{"formula": "(11-20)-oriented hcp Re surface", "sg": "P6_3/mmc", "case": "film thickness 9.7 Å", "xc": "DFT (PBEsol)", "density of states N(E) averaged over approximately E_F ± 0.2 eV [states/eV per atom]": 0.706}
{"formula": "rock-salt CaSe", "sg": "Fm-3m", "xc": "PET-MAD-S 1.6 (machine-learned potential)", "atomic volume [Å³/atom]": 26.2}
{"formula": "SiC", "sg": "Pmm2", "case": "Ga_C defect (next to 4 C), (010)-oriented, in-plane biaxial strain of +2.4%, 1 of 16 sites doped", "xc": "PBE+D3", "remark": "doubtful: it includes the strain energy of another functional's geometry", "substitution energy [eV]": -2.55}
{"formula": "BaH2", "sg": "Pnma", "xc": "PBE0", "calculated widest band gap in the vicinity of the Fermi level [eV]": 4.516, "calculated energy of the lowest unoccupied state relative to the highest occupied state [eV]": 4.516}